First-principles data

Task: estimate the PBEsol on HSE06 bands+SOC result for GaAlP₂ (P4̄m2, tetragonal) (applied [100]–[001] shear of +6.75%).
Answer: electron mobility at 300 K (mean over directions) 320.3 cm²/(V s) and hole mobility at 300 K (mean over directions) 309.3 cm²/(V s)

Task: estimate the PBEsol on HSE06 bands+SOC result for half-Heusler LiCdSb.
Answer: electron mobility at 300 K (mean over directions) 2969 cm²/(V s) and hole mobility at 300 K (mean over directions) 343.8 cm²/(V s)